Simulation summary

## K$_3$W$_2$O$_7$ (I4/mmm)
r2SCAN+rVV10 results
density: 6.13 g/cm³
energy above competing phases: 16 meV/atom
cohesive energy: 5.66 eV/atom
states at Fermi level: 0.30 per eV per atom

## BaCu$_2$O$_4$ (Cmmm)
r2SCAN+rVV10 results
density: 5.09 g/cm³
energy above competing phases: -59 meV/atom
cohesive energy: 4.60 eV/atom

## LiInTe$_2$ (R$\bar{3}$m)
r2SCAN+rVV10 results
density: 5.82 g/cm³
energy above competing phases: 86 meV/atom
cohesive energy: 2.98 eV/atom
expt.: LiInTe2 (tetragonal, I-42d): density = 4.87 g/cm³

## MoAs (P$\bar{6}$m2)
r2SCAN results
density: 8.79 g/cm³
energy above competing phases: 37 meV/atom
cohesive energy: 4.51 eV/atom
states at Fermi level: 0.42 per eV per atom

## TlSnF$_6$ (R$\bar{3}$)
r2SCAN results
density: 5.59 g/cm³
energy above competing phases: 75 meV/atom
cohesive energy: 3.70 eV/atom
states at Fermi level: 0.06 per eV per atom

## KY$_2$AgO$_4$ (P$\bar{3}$m1)
r2SCAN results
density: 4.97 g/cm³
energy above competing phases: 5 meV/atom
cohesive energy: 5.66 eV/atom

## Hf$_3$V$_4$O$_{16}$ (P$\bar{1}$), without spin polarization
r2SCAN+U results
density: 6.48 g/cm³

## Sc$_2$SbBr$_2$ (P$\bar{3}$m1)
PBEsol results
density: 4.62 g/cm³
energy above competing phases: 14 meV/atom
states at Fermi level: 0.37 per eV per atom

## InIr3S6 (I41/amd)
r2SCAN+rVV10 results
density: 7.51 g/cm³
energy above competing phases: 45 meV/atom
cohesive energy: 4.90 eV/atom

## CsScP2Se6 (P312)
r2SCAN results
density: 3.47 g/cm³
energy above competing phases: -20 meV/atom
cohesive energy: 3.56 eV/atom

## CuMn3Te4 (P-43m)
r2SCAN results
density: 5.16 g/cm³
energy above competing phases: 55 meV/atom
cohesive energy: 3.26 eV/atom
states at Fermi level: 0.30 per eV per atom

## ScAsS (Pnma)
r2SCAN results
density: 4.26 g/cm³
energy above competing phases: 111 meV/atom
cohesive energy: 4.75 eV/atom

## AgAlGe$_2$As$_4$ (I$\bar{4}$)
r2SCAN results
density: 5.13 g/cm³
energy above competing phases: 64 meV/atom
cohesive energy: 3.34 eV/atom

## SrV2O6 (C2/m)
r2SCAN results
density: 4.02 g/cm³
energy above competing phases: 33 meV/atom
cohesive energy: 5.92 eV/atom

## Na$_6$O(PO$_4$)Cl (F$\bar{4}$3m)
r2SCAN+rVV10 results
density: 2.35 g/cm³
energy above competing phases: 37 meV/atom
cohesive energy: 4.08 eV/atom

## LiMgTa$_2$S$_4$Cl (P$\bar{6}$c2)
r2SCAN results
density: 5.89 g/cm³
energy above competing phases: 41 meV/atom
cohesive energy: 5.09 eV/atom